DFT results

compound, system, theory, remark, reaction energy (electronic) [eV], "thermodynamic driving force as ΔG of reaction at 200 °C, each gas at 1 bar [eV]", "thermodynamic driving force as ΔG of reaction at 300 °C, each gas at 1 bar [eV]", "thermodynamic driving force as ΔG of reaction at 400 °C, each gas at 1 bar [eV]"
reaction Sc(Me-amd)Cp2(g) + 1/3 Si3H8(g) → ScSi(s) + 2 CpH(g) + C2H4(g) + 2 HCN(g) + 11/6 H2(g), "Me-amd: N,N'-dimethylacetamidinate", rev-vdW-DF2, "this method missed its lab check, putting depositions too far uphill", 6.34, 2.14, 1.37, 0.61
reaction Co(EtCp)2(g) + 2 SiH3N(CH3)2(g) → CoSi2(s) + 2 cyclo[C(CCH2)CHCHCHCH](g) + 2 CH3NCH2(g) + 7 H2(g), -, optB88-vdW//rev-vdW-DF2, "this method missed its lab check, putting depositions too far uphill", 7.16, 0.95, -0.09, -1.15
reaction 3/2 Ti(N(CH3)2)2Cl2(g) + 5 Al(C2H5)3(g) → TiAl(s) + 3 Al(N(CH3)2)(C2H5)2(g) + Al(C2H5)2Cl(g) + 1/2 TiCl4(g) + 7/2 C2H4(g) + 7/2 C2H6(g), -, RPBE//rev-vdW-DF2, "this method missed its lab check, putting depositions too far uphill", 0.01, -2.87, -3.44, -3.99
reaction IrF6(g) + Zn(C2H5)2(g) → Ir(s) + Zn(g) + 2 C2H2(g) + 6 HF(g), -, r²SCAN+rVV10//rev-vdW-DF2, "this method missed its lab check, putting depositions too far uphill", 1.37, -3.60, -4.55, -5.52
reaction Ni(CH2CHCH2)Cp(g) + 44/5 O2(g) → Ni(s) + 8 CO2(g) + 17/5 H2(g) + 8/5 H2O(g), -, r²SCAN+rVV10//rev-vdW-DF2, "this method missed its lab check, putting depositions too far uphill", -36.03, -37.87, -38.19, -38.53
the reaction ZrCp2Cl2(g) + 2 SiH4(g) → ZrSi2(s) + 2 CpH(g) + 2 H2(g) + 2 HCl(g), -, rev-vdW-DF2, "this method missed its lab check, putting depositions too far uphill", 3.02, 1.10, 0.71, 0.32
reaction HfF4(g) → HfF4(s), -, RPBE//rev-vdW-DF2, "this method missed its lab check, putting depositions too far uphill", -0.54, 0.53, 0.74, 0.95
the reaction 2 Co(s) + B2H6(g) → 2 CoB(s) + 3 H2(g), -, r²SCAN+rVV10//rev-vdW-DF2, not checked against measurements, -1.18, -2.49, -2.69, -2.90
reaction Co(Me-amd)2(g) + 4 Zn(C2H5)2(g) → Co(s) + 4 Zn(g) + 10 C2H4(g) + 4 HCN(g) + 7 H2(g), "Me-amd: N,N'-dimethylacetamidinate", rev-vdW-DF2, "this method missed its lab check, putting depositions too far uphill", 15.17, 0.46, -2.15, -4.75
reaction MoCp(CO)2(NO)(g) + 1/2 CH3CH(CH3)OH(g) → Mo(s) + 1/2 CpH(g) + 1/2 CH3C(CH3)O(g) + 5/8 CH2CHCCH(g) + 3/2 CO2(g) + 1/2 HCN(g) + 1/4 N2(g), -, r²SCAN+rVV10//rev-vdW-DF2, "this method missed its lab check, putting depositions too far uphill", 0.92, -0.94, -1.30, -1.65
"gas-to-solid reaction forming one Pt(s) from Pt(CH3)2(CO)2(g) and 1/2 CH3OH(g), with 5/2 CO(g) and 2 CH4(g) as by-products", -, RPBE//rev-vdW-DF2, "this method missed its lab check, putting depositions too far uphill", 0.02, -1.94, -2.31, -2.66
reaction 5 AlH3(N(CH3)3)(g) + Ni(CH2CHCH2)2(g) → NiAl3(s) + 2 AlH2(CH2CHCH2)(g) + 5 N(CH3)3(g) + 11/2 H2(g), -, r²SCAN+rVV10//rev-vdW-DF2, "this method missed its lab check, putting depositions too far uphill", -0.52, -4.84, -5.67, -6.50
reaction 31 NiCp(NO)(g) + 31 SiHCl3(g) + 105 H2(g) → Ni31Si12(s) + 31 CpH(g) + 19 SiCl2(g) + 55 HCl(g) + 31 NH3(g) + 31 H2O(g), -, r²SCAN+rVV10//rev-vdW-DF2, "this method missed its lab check, putting depositions too far uphill", -54.66, -51.34, -53.69, -55.72
reaction Cu(hfac)(cod)(g) + 3/2 Al(CH3)2Cl(g) + 7/3 H2(g) → CuAl(s) + 1/2 AlCl3(g) + cod(g) + 7/3 C2H2(g) + 2 CO(g) + 4/3 CH3(g) + 6 HF(g), "cod: 1,5-cyclooctadiene, hfac: hexafluoroacetylacetonate", RPBE//rev-vdW-DF2, "this method missed its lab check, putting depositions too far uphill", 5.34, -1.07, -2.34, -3.60
reaction Cu(P(CH3)3)Cp(g) + 1/6 (CH3)3CNH2(g) → Cu(s) + CpH(g) + P(CH3)3(g) + 1/6 CH3CCH(g) + 1/6 HCN(g), -, RPBE//rev-vdW-DF2, "this method missed its lab check, putting depositions too far uphill", 0.44, -0.44, -0.60, -0.76
"gas–solid reaction Rh(CH2CHCH2)3(g) + 3/2 CH3OH(g) → Rh(s) + 3 CH3CHCH2(g) + 3/2 HCHO(g), written per Rh(CH2CHCH2)3 molecule", -, r²SCAN+rVV10//rev-vdW-DF2, "this method missed its lab check, putting depositions too far uphill", 0.01, -1.92, -2.28, -2.64
reaction Cu(dmap)2(g) + [Al(N(CH3)2)3]2(g) + 3 H2(g) → CuAl2(s) + Hdmap(g) + CH3N(CH3)CH2C(CH3)O(g) + 6 HN(CH3)2(g), "Hdmap: 1-dimethylamino-2-propanol, dmap: 1-dimethylamino-2-propoxide", RPBE//rev-vdW-DF2, "this method missed its lab check, putting depositions too far uphill", -0.46, -3.36, -4.04, -4.70
reaction Ti(N(CH3)2)3Cp(g) + 6 H2(g) → Ti(s) + 3 HCN(g) + 8 CH4(g), -, RPBE//rev-vdW-DF2, "this method missed its lab check, putting depositions too far uphill", -2.22, -5.24, -5.95, -6.62
reaction 2 RuAl(s) + Al(CH3CH(CH2)CH3)3(g) → Ru2Al3(s) + 21/4 C(s) + 27/4 CH4(g), -, optB88-vdW//rev-vdW-DF2, "this method missed its lab check, putting depositions too far uphill", -3.37, -7.19, -7.90, -8.58
reaction Ru(chd)(CO)3(g) + 3 H2O(g) → Ru(s) + C6H6(g) + 3 CO2(g) + 4 H2(g), "chd: 1,3-cyclohexadiene", optB88-vdW//rev-vdW-DF2, "this method missed its lab check, putting depositions too far uphill", 0.20, -2.61, -3.04, -3.48
reaction Ni2Al3(s) + Ni(EtCp)2(g) → 3 NiAl(s) + 19/2 C(s) + 9/2 CH4(g), -, RPBE//rev-vdW-DF2, "this method missed its lab check, putting depositions too far uphill", -5.67, -7.79, -8.18, -8.54
net deposition reaction MoCl4 (g) + 8 SiH2I2 (g) -> MoSi2 (s) + 4 SiI4 (g) + 2 SiCl2 (g) + 8 H2 (g), -, rev-vdW-DF2, "this method missed its lab check, putting depositions too far uphill", -1.72, -3.98, -4.39, -4.81
the reaction 2 WOCl4(g) + 6 HI(g) → W(s) + WO2Cl2(g) + 3 I2(g) + 6 HCl(g), -, optB88-vdW//rev-vdW-DF2, "this method missed its lab check, putting depositions too far uphill", 2.15, 0.99, 0.74, 0.48
the reaction 6 HfN(s) + (CH3)2NNH2(g) → 2 Hf3N4(s) + 2 CH4(g), -, rev-vdW-DF2, not checked against measurements, -3.54, -4.15, -4.24, -4.33
reaction 11/8 Mo5Si3(s) + MoO2Br2(g) → 21/8 Mo3Si(s) + SiO2(s) + 1/2 SiBr4(g), -, rev-vdW-DF2, "this method missed its lab check, putting depositions too far uphill", -3.68, -2.92, -2.78, -2.64
reaction CoSi(s) + CoCp2(g) → Co2Si(s) + 15/2 C(s) + 5/2 CH4(g), -, optB88-vdW//rev-vdW-DF2, "this method missed its lab check, putting depositions too far uphill", -5.28, -5.94, -6.07, -6.19
reaction Zr(N(CH3)2)4(g) + 3 Al(C2H5)3(g) → ZrAl3(s) + 4 CH3NCH2(g) + 9 C2H4(g) + 13/2 H2(g), -, rev-vdW-DF2, "this method missed its lab check, putting depositions too far uphill", 12.54, 1.00, -1.00, -3.00
reaction 5 MoCl5(g) + 3/2 Si2Cl6(g) + 17 H2(g) → Mo5Si3(s) + 34 HCl(g), -, RPBE//rev-vdW-DF2, "this method missed its lab check, putting depositions too far uphill", 5.38, -1.82, -3.32, -4.79
"process that consumes TiI4(g), 2 SiHCl3(g) and 4 H2(g) to deposit TiSi2(s) and evolve 6 HCl(g) and 4 HI(g)", -, RPBE//rev-vdW-DF2, "this method missed its lab check, putting depositions too far uphill", 7.08, 4.94, 4.53, 4.11